Calculated properties

Q: What does CHGNet 0.3.0 (machine-learned potential) give for V₂PbO₆ (P3̄1m)?
A: The arithmetic mean of the Voigt and Reuss shear moduli is 18.83 GPa, the Young's modulus E in the Hill approximation is 53.39 GPa, the C11 is 176.4 GPa, the C12 is 125.7 GPa, the C13 is 85.76 GPa and the C33 is 103.7 GPa.